With hybrid DFT (HSE06), we obtain for the Al4Ti2Y(100) surface (I4/mmm, #139) (3.4 Å thick) a calculated band gap of 0.00 eV.

With DFT (r2SCAN), we obtain for a (100) slab of NiCaPN (~7 Å thick, indexed on the ordered crystal's axes, outermost Ca replaced by Cd) a calculated band gap of 0.00 eV.